Calculated properties

Within r2SCAN meta-GGA, MgRhTeO6 (P-31c) is found to have a spin wave stiffness of 333 meV Å² and an exchange stiffness of 1.3 pJ/m.

Sc$_2$TaFe (P4mm) was studied in r2SCAN meta-GGA, where its spin wave stiffness equals 1050 meV Å² and its exchange stiffness equals 8.1 pJ/m.

Within r2SCAN meta-GGA, Y2Rh2O7 (Fd-3m) is found to have a spin wave stiffness of 204 meV Å² and an exchange stiffness of 1.3 pJ/m.

Within r2SCAN meta-GGA, CoPdZn$_2$ (P4/mmm) is found to have a spin wave stiffness of 547 meV Å² and an exchange stiffness of 6.4 pJ/m.

Within r2SCAN meta-GGA, Rb2NaCu2Cl6 (C2/m) is found to have a spin wave stiffness of 68 meV Å² and an exchange stiffness of 0.09 pJ/m.

YNi$_4$Rh (Cmmm) was studied in r2SCAN meta-GGA, where its spin wave stiffness equals 328 meV Å² and its exchange stiffness equals 3.4 pJ/m.

Within r2SCAN meta-GGA, Sc$_6$Sn$_2$Sb (P$\bar{6}$2m) is found to have a spin wave stiffness of 420 meV Å² and an exchange stiffness of 4.5 pJ/m.

Within r2SCAN meta-GGA, FeTc$_2$O$_8$ (C2/m) is found to have a spin wave stiffness of 100 meV Å² and an exchange stiffness of 1.0 pJ/m.

Within r2SCAN meta-GGA, L12 TiCo$_3$ (Pm$\bar{3}$m) is found to have a spin wave stiffness of 1150 meV Å² and an exchange stiffness of 28 pJ/m.

Within r2SCAN meta-GGA, V$_3$Cr$_2$Pd (P4/mmm) is found to have a spin wave stiffness of 4330 meV Å² and an exchange stiffness of 23 pJ/m.

Ra$_2$AcIrO$_6$ (C2/m) was studied in r2SCAN meta-GGA, where its spin wave stiffness equals 484 meV Å² and its exchange stiffness equals 2.3 pJ/m.

K$_3$Pd$_2$O$_4$ (Cmcm) was studied in r2SCAN meta-GGA, where its spin wave stiffness equals 107 meV Å² and its exchange stiffness equals 0.27 pJ/m.

RhPd$_6$Pt$_5$ (Immm) was studied in r2SCAN meta-GGA, where its spin wave stiffness equals 526 meV Å² and its exchange stiffness equals 6.5 pJ/m.

LiBa$_3$PtO$_6$ (R$\bar{3}$c) was studied in r2SCAN meta-GGA, where its spin wave stiffness equals 342 meV Å² and its exchange stiffness equals 0.80 pJ/m.

Within r2SCAN meta-GGA, Ba$_3$SrPt$_2$O$_9$ (P$\bar{3}$m1) is found to have a spin wave stiffness of 460 meV Å² and an exchange stiffness of 1.7 pJ/m.

YAg$_3$Ni$_4$O$_{12}$ (Im$\bar{3}$) was studied in r2SCAN meta-GGA, where its spin wave stiffness equals 449 meV Å² and its exchange stiffness equals 3.6 pJ/m.